γ-trigermanium tetranitride, Rh substituting for Ge (4-fold site), 1 in 12
functional: PBEsol
remark: doubtful: the moment doesn't fit the electron count, so bands are partly filled on this k-mesh
total spin moment ms of the cell: 0.549 μB
largest local spin magnetic moment μ_spin: 0.250 μB

Sr3Al2MoO9 (P-3m1), neutral vacancy on the O sublattice (next to 1 Al and 1 Mo), 45-atom cell
functional: r2SCAN+rVV10
total spin moment ms of the cell: 2 μB
largest local spin magnetic moment μ_spin: 0.474 μB

wolframite-type NiMoO4 (P2/c), Sb substituting for Mo, 1 in 4
functional: r2SCAN
remark: not the ground state
total spin moment ms of the cell: 7 μB
largest local spin magnetic moment μ_spin: 1.626 μB

GaAl3As4 (P3m1), neutral As vacancy (site 4 of 8), 64-atom cell
functional: r2SCAN+D3(BJ)-ATM
remark: doubtful
total spin moment ms of the cell: 1 μB

Ba3Sn2O7 (P2/m), K substituting for Ba (8-fold site), 1 in 6
functional: r2SCAN+D3(BJ)-ATM
total spin moment ms of the cell: 1 μB
largest local spin magnetic moment μ_spin: 0.276 μB

alpha-Zn3P2 (P42/nmc), V substituting for Zn (site 3 of 3), 1 in 24
functional: PBEsol
remark: doubtful: the moment doesn't fit the electron count, so bands are partly filled on this k-mesh
total spin moment ms of the cell: 2.667 μB
largest local spin magnetic moment μ_spin: 1.837 μB

CsAlTe2 (C2/c), P substituting for Te, 1 in 24
functional: LDA
total spin moment ms of the cell: 1 μB
largest local spin magnetic moment μ_spin: 0.695 μB

Be4CdZn3Te8 (P3m1), Bi substituting for Zn (site 2 of 3), 16.7% Bi
functional: r2SCAN
remark: doubtful
total spin moment ms of the cell: 0.256 μB
largest local spin magnetic moment μ_spin: 0.066 μB